Task: estimate the PET-MAD-S 1.6+D3(BJ) (machine-learned potential) result for MgHg3Se3Te (P3m1) (-1.5% biaxial strain in the (11-20) plane).
Answer: cell volume per atom 29 Å³ per atom